DFT results

Formula; Space group; System; Method; Remark; σ_max of the rigid traction–separation curve (estimated at the r²SCAN peak position) [GPa]
TaN; Fm-3m; brittle cleavage parallel to the (110) crystallographic plane, cleavage across an interplanar gap of 1.55 Å, exposing Ta and N atoms on each side; PBEsol on rescaled r²SCAN geometries; "not checked against measurements; may be of another magnetic state; in r2SCAN the structure is unstable, or nearly so, even before it's strained"; 40.5